Computed values

[DFT (r2SCAN)] Bi3Sr4 [I-43d] (remark: doubtful): density of states within about 0.4 eV of the Fermi level = 0.552 states/eV per atom
[DFT (PBE)] Ga4Li2PtRh [R-3m], neutral Rh_Li center, periodic cell with 32 atoms: density of states within about 0.4 eV of the Fermi level = 0.328 states/eV per atom
[WC] Ge2Pd3PtSi2 [Pm]: density of states within about 0.4 eV of the Fermi level = 0.269 states/eV per atom
[DFT (PBE)] Ti2CSn MAX phase [P63/mmc], neutral Ti-on-Sn antisite, 32-atom cell: density of states within about 0.4 eV of the Fermi level = 0.575 states/eV per atom
[DFT (LDA)] TaWCN [Pmm2]: density of states within about 0.4 eV of the Fermi level = 0.106 states/eV per atom
[vdW-DF-cx] NbMoS4 [R3m]: density of states within about 0.4 eV of the Fermi level = 0.361 states/eV per atom
[TPSS] SiC [P21]: density of states within about 0.4 eV of the Fermi level = 0.162 states/eV per atom
[DFT (r2SCAN)] SnSiGe2 [R3m], neutral Sn vacancy (site 1 of 2), 32-atom cell: density of states within about 0.4 eV of the Fermi level = 0.218 states/eV per atom
[DFT (r2SCAN)] Rh2SbSe8 [P-1]: density of states within about 0.4 eV of the Fermi level = 0.371 states/eV per atom
[DFT (PBE)] Cr2Ta [Fd-3m], Ti_Ta center, 12.5% Ti doping: density of states within about 0.4 eV of the Fermi level = 0.897 states/eV per atom
[DFT (PBEsol)] NbO8Ti2W [Pm], F_O center (site 7 of 8), 12.5% F doping: density of states within about 0.4 eV of the Fermi level = 0.499 states/eV per atom
[DFT (r2SCAN)] IrO5W [Amm2], neutral Ir_W center, periodic cell with 28 atoms: density of states within about 0.4 eV of the Fermi level = 0.288 states/eV per atom
[SCAN] Ge4Ni4Pd3Si [Fmm2], Co_Pd center (site 1 of 2), 1 out of 6 (remark: doubtful: the average over energy may be far from the value at the Fermi level itself, and can even change the other way): density of states within about 0.4 eV of the Fermi level = 0.463 states/eV per atom
[r²SCAN+D3(BJ)] PdPtS2Te2 [Pm], Br_S center (next to 2 Pd and 1 Pt), 1 out of 8: density of states within about 0.4 eV of the Fermi level = 0.366 states/eV per atom
[WC] Ag3Sn2Zn3 [Pm], ε_biaxial = -0.5%, strain plane (010) in the ordered-cell basis: density of states within about 0.4 eV of the Fermi level = 0.295 states/eV per atom
[DFT (PBEsol)] C15 Ir2Y, neutral Ir_Y center, periodic cell with 24 atoms: density of states within about 0.4 eV of the Fermi level = 0.829 states/eV per atom